At the r2SCAN+rVV10 level, Rb4K6Tl5Cl15 (Immm) shows a formation energy of -1.91 eV per atom.

At the r2SCAN+rVV10 level, KSmSe2 (R-3m) shows a formation energy of -2.04 eV per atom.

At the DFT (r2SCAN) level, NaHoIn6 (P4/mmm) shows a formation energy of -0.33 eV per atom.

At the PBE0 level, Th2Si(P2O7)3 (P21/m) shows a formation energy of -2.75 eV per atom.

According to hybrid DFT (HSE06), CsNbW2O9 (Cmm2) has a formation energy of -2.35 eV per atom.

According to r2SCAN+rVV10, Ga4SnTeSe3 (Pnma) has a formation energy of -0.52 eV per atom.

According to r2SCAN+rVV10, YBiOS2 (P4/nmm) has a formation energy of -1.96 eV per atom.

At the DFT (PBEsol) level, LiNi2P2 (I4/mmm) shows a formation energy of -0.67 eV per atom.